Computed values

compound & space group & system & functional & remark & result \\
\hline
LaIrNi & No. 187 & - & GAM & - & mean Fermi velocity ⟨vF⟩ 1.655 10⁵ m/s; Voigt–Reuss–Hill shear modulus 34.52 GPa; VRH Young's modulus 92.10 GPa; elastic constant C11 166.9 GPa; elastic constant C12 103.2 GPa; elastic constant C13 55.66 GPa \\
AgAl & No. 63 & - & DFT (LDA) & doubtful & mean Fermi velocity ⟨vF⟩ 10.74 10⁵ m/s \\
Nb₃Pd & No. 65 & - & AM05 & - & mean Fermi velocity ⟨vF⟩ 4.445 10⁵ m/s \\
ScIn2Al & P4/mmm & on the lattice of YIn2Al & SCAN & doubtful & mean Fermi velocity ⟨vF⟩ 6.061 10⁵ m/s \\
AuAg & No. 59 & - & hybrid DFT (HSE06) & doubtful & mean Fermi velocity ⟨vF⟩ 13.62 10⁵ m/s \\
YZrLi₂ & No. 225 & constrained to the YZrZn₂ lattice & r2SCAN+D3(BJ)-ATM & doubtful & mean Fermi velocity ⟨vF⟩ 2.494 10⁵ m/s \\
Cd₂PtAg & No. 123 & - & optB88-vdW & doubtful & mean Fermi velocity ⟨vF⟩ 8.616 10⁵ m/s \\
AuInAg2 & P4mm & - & HISS+SOC & doubtful & mean Fermi velocity ⟨vF⟩ 12.64 10⁵ m/s \\
PtAg₃ & No. 221 & - & hybrid DFT (HSE06) & - & mean Fermi velocity ⟨vF⟩ 10.51 10⁵ m/s \\
TiAl₃ & No. 47 & - & DFT (r2SCAN) & doubtful & mean Fermi velocity ⟨vF⟩ 4.178 10⁵ m/s \\
Sc₂ZrZn & No. 123 & - & hybrid DFT (HSE06) & doubtful & mean Fermi velocity ⟨vF⟩ 3.140 10⁵ m/s \\
MgCuInSn & No. 156 & - & optB86b-vdW & doubtful & mean Fermi velocity ⟨vF⟩ 9.169 10⁵ m/s \\